Calculated properties

We ran r²SCANh on chalcopyrite ZnGeP2 (I-42d) and found that its heat of formation is -0.30 eV per atom. In experiments on it, the formation enthalpy is -96.7 kJ/mol.
When FeB2 (Pmmn) is calculated with r²SCAN, the heat of formation is -0.12 eV per atom.